Simulation summary

Task: estimate the RPBE at r2SCAN's lattice result for substitutional B on the Ga site paired with substitutional Mn on the Ga site (B_Ga–Mn_Ga) in wurtzite gallium nitride (P6_3mc, no. 186) (q = -1, point group C1).
Answer: minimum B-N bond distance at the defect site 1.587 Å